Crystal & Space group & Theory & Result \\
\hline
Ta8HgSe & P4/nmm & r2SCAN+rVV10, from the Fermi surface & average plasma frequency ω$_{p}$ 3.98 eV \\
K2NiVF6 & Fm-3m & r2SCAN+U & max. atomic moment 2.28 Bohr magnetons; net magnetization 0.43 T; energy of the lowest non-ferromagnetic order relative to the ferromagnetic state 6 meV per magnetic atom \\